Computed values

compound	symmetry	method	fully spin-polarised energy range at the top of the valence band [eV]	energy separation between the spin-up and spin-down conduction band minima [eV]
Li1 O2 Ti1	P-1	r2SCAN+U	0.13	0.03